DFT results

isolated neutral N–Ne diatomic system, zero of energy at infinitely separated atoms, lowest electronic state obtained | scalar-relativistic Hartree-Fock (remark: not checked against measurements) | interaction energy (2.2 Å apart) 0.338 eV | interaction energy (2.4 Å apart) 0.156 eV | interaction energy (2.6 Å apart) 0.071 eV
vacancy-compensated layered hexagonal GaN (buckling fixed at zero, 12.5 cation% Zn, 4.17% of N sites vacant), zero pressure, one Ga42Zn6N46 SQS | r2SCAN+rVV10 | volume per cation site 22.32 Å³ | c/a ratio 1.393
gas-phase reaction e + SiH2(PH3) → PH3⁺ + SiH2 + 2e | PBE0-D3(BJ)//ωB97X-D3(BJ) (remark: not checked against measurements) | thermochemical threshold energy at 0 K 10.94 eV
monoclinic zirconium dioxide, Te_O, O site surrounded by 3 Zr atoms averaging 2.09 Å away, m_tot(q = +3) = 1 μB, m_tot(q = +2) = 0 μB, q = +3 not in its ground-state configuration | HISS (remark: it has rearranged away from the named sites; one charge is never the lowest (negative U)) | mass-weighted displacement ΔQ between the charge states (+3/+2) 2.35 amu^½ Å | largest displacement of an atom between the charge states (+3/+2) 0.24 Å